the gas-phase reaction ZrCp(NMe2)3 + HF → ZrCpF(NMe2)2 + HNMe2 was studied in ωB97M(2)//PBE0-D3(BJ) (remark: not checked against measurements; the reactants first form a complex; the barrier from the reactants' complex may be much higher), where its enthalpy of activation at 298 K (one step, relative to separated reactants) equals -52.9 kJ mol⁻¹. Within r2SCAN on r2SCAN+rVV10 geometries, a surface Al atom (bonded to 5 O, and to F of the adsorbate; 3.5 Å below the adsorbate-free surface's top heavy atom) beside reacted XeF2 (split into Xe (with no bond to the surface) and 2 × F (on Al)) on amorphous Al2O3 with 7.2 OH per nm² (coverage 0.90 per nm²) (remark: one small patch, and a learned potential made the glass; the surface is metastable, as it has a lower form; other products may be lower) is found to have a net Bader charge of the aluminum atom in the ground state of 2.52 e and a Bader charge on Al in the core-hole state, including the charge of the hole of 3.00 e. Within HSE06 on r2SCAN+rVV10 geometries, Zn/Si co-substituted wurtzite GaN with cation-site fractions of 12.5% Zn and 12.5% Si (zero stress, single Ga36Zn6Si6N48 SQS, lowest-energy unconstrained switching path found, 48 f.u. reversed) (remark: not checked against measurements) is found to have a switching barrier E_b of 93.5 meV per formula unit. Within r2SCAN-D4//ωB97X-D3(BJ), the gas-phase ion-pair formation e⁻ + NiCl2(OMe2) → NiCl(OMe2)⁺ + Cl⁻ + e⁻ (remark: not checked against measurements) is found to have a thermochemical threshold at 0 K of 7.43 eV. Within r2SCAN+rVV10, Mo(C6H6)2 adsorbed on Mo(110), with half a layer of O in threefold hollows (2×1) (coverage 0.89 per nm², intact) (remark: at best metastable, as a reacted form is lower in r2SCAN+rVV10) is found to have a shortest nonbonded H···Mo distance between adsorbate H and surface Mo of 2.70 Å. O interstitial in 2:3:1 (In:Ga:Zn) amorphous In-Ga-Zn oxide (charge -1, with O bonded to Ga at 1.90 Å, Zn at 2.11 Å, In at 2.13 Å) was studied in r2SCAN (remark: a learned potential made the glass), where its net Bader charge of that oxygen atom equals -1.00 e. Within r2SCAN, a-In2O3 + 1 H2O (incorporated molecularly or as 2 OH) (charge 0, as two hydroxyls, with O bonded to In at 2.18 Å, In at 2.22 Å, In at 2.27 Å, and O bonded to In at 2.19 Å, In at 2.20 Å, In at 2.35 Å) (remark: a learned potential made the glass) is found to have an ω_max of the defect (harmonic, host fixed) of 3701 cm^-1 and an avg. Bader charge per atom of that O of -1.25 e. MoPt2-type WPt2 (r2SCAN-relaxed structure, a < b < c) was studied in PBEsol, where its ballistic-limit conductance per cross-sectional area, current crossing the (111) plane equals 1.04 ×10¹⁵ S/m². Within scalar-relativistic Hartree-Fock, a two-atom system of uncharged Sn and Xe in free space (lowest-energy state found, classical scattering from the repulsive branch, as a function of c.m. collision energy) (remark: not checked against measurements) is found to have a momentum-transfer cross section at 100 eV of 6.15 Å², a momentum-transfer cross section at 300 eV of 3.82 Å², a momentum-transfer cross section at 1000 eV of 2.16 Å² and a momentum-transfer cross section at 3000 eV of 1.14 Å². P_O in baddeleyite-type HfO2 (O site, CN = 3 (Hf), d_avg = 2.08 Å, M = 0 μB (q = +7), 1 μB (q = +6)) was studied in HISS (remark: it has rearranged away from the named sites; one charge is never the lowest (negative U); an unsure charge correction; the host also self-traps holes; such barriers missed their lab check, and real ones can be far lower), where its classical hole trapping barrier from configuration-coordinate potential energy curves, defect charge +6 before capture equals 0.11 eV and its Marcus barrier for hole capture in charge state +6 equals 0.23 eV. Y_Si in zinc-blende Si0.5Ge0.5 (ordered compound, not a random alloy, M_tot(q = +1) = 0 μB, M_tot(q = 0) = 1 μB) was studied in HSE06 (remark: other motions may carry the capture; one vibration describes it poorly; such barriers missed their lab check, and real ones can be far lower), where its Marcus barrier for electron capture in charge state +1 equals 0.46 eV. The reaction O-H* + HfCp(NMe2)3 → O-Hf(C5H5)(NMe2)2* + HNMe2 (HfCp(NMe2)3 = (cyclopentadienyl)tris(dimethylamido)hafnium) at a full inhibitor layer of butyl(dimethylamino)dimethylsilane (bound by SiMe2(nBu)(NMe2) + H* → SiC6H15* + C2H7N; 2.1 per nm²) on amorphous SiO2 with 4.1 OH per nm² (1.45 nm² cell) was studied in ωB97M-V//r2SCAN+rVV10 (remark: not checked against measurements; a spectator ligand has slipped on or left its metal; one patch of a glass that a learned potential made; the slab has a lower form), where its ΔE_rxn (separated reactants → adsorbed products) equals -0.37 eV. Within HSE06, a Si dangling bond (backed by three C) with added H near the interface of SiO2 on 4H-SiC(1-100) (0.3 Å into the 4H-SiC from interface 1) (remark: one site in one model; a lower structure may be missing; this method missed its lab check) is found to have a binding energy (positive if bound) relative to interstitial H 2.9 Å into the 4H-SiC (Fermi level at the VBM of 4H-SiC) of 0.43 eV, a binding energy (positive if bound) relative to interstitial H 2.9 Å into the 4H-SiC (Fermi level at mid-gap of 4H-SiC) of 3.56 eV and a binding energy (positive if bound) relative to interstitial H 2.9 Å into the 4H-SiC (Fermi level at the CBM of 4H-SiC) of 2.48 eV. Within PBEsol, Ca/Ti co-substituted wurtzite AlN with cation-site fractions of 8.33% Ca and 8.33% Ti ((0001) film, in-plane biaxial strain +1%, a single quasi-random Al40Ca4Ti4N48 configuration) (remark: not checked against measurements) is found to have a static relative permittivity ε_r normal to c at constant strain of 9.78 and an ε_33^S (static) of 12.50. An O atom (bonded to 1 In, 1 Ga and 1 Zn; 3.17 Å from the defect) at an O vacancy (charge +2; the missing O was bonded to 3 In and 1 Zn; nearest metals In at 2.4 Å, In at 2.5 Å, In at 2.6 Å, Zn at 2.8 Å and In at 3.5 Å) in a-In–Ga–Zn–O with cation ratio In:Ga:Zn = 3:1:2 was studied in HSE06 on r2SCAN geometries (remark: such values missed their lab check; a learned potential made the glass), where its ¹⁷O quadrupolar coupling constant C_Q equals -3.48 MHz. One H2 molecule in amorphous InGaZnO4 was studied in PBE0-D3(BJ) on r2SCAN+rVV10 geometries (remark: not checked against measurements; a learned potential made the glass; for the intact gas, which may also react with the glass; in some cells the energy may include a settling of the glass, or a lower path may be missing, or the gas reacts beyond the saddle), where its energy barrier for diffusion along the easiest path through the glass (highest point minus lowest-energy site, median of 5 supercells) equals 1.59 eV.